Within r2SCAN, a neutral gallium vacancy defect (3-fold site) in AuGa8Sb (C2, No. 5) (30-atom host supercell, chemical potentials taken from the elemental phases) (remark: doubtful: it includes the strain energy of another functional's geometry) is found to have a formation energy of 0.60 eV.